Within optB88-vdW//r2SCAN+rVV10, a full inhibitor layer of 1-hexyne (bound by BuCCH + OH* → C6H9* + H2O) on amorphous HfO2 with 6.7 OH per nm² (1.19 nm² cell, 5.0 molecules per nm²) (remark: r2SCAN+rVV10 missed its lab check on layers' densities and losses; one patch of a glass that a learned potential made; the full layer is unfavourable at 200 °C and 100 Pa) is found to have a mean reaction energy per molecule of 0.60 eV and a reaction energy of putting back the most weakly held molecule of 0.63 eV.
A full inhibitor layer of 1,2,4-triazole (bound by triazole → C2H3N3*) on clean ruthenium (0001) surface (1.57 nm² cell, 3.8 molecules per nm²) was studied in optB88-vdW//r2SCAN+rVV10 (remark: r2SCAN+rVV10 missed its lab check on layers' densities and losses), where its mean reaction energy per molecule equals -2.95 eV and its reaction energy of putting back the most weakly held molecule equals -2.94 eV.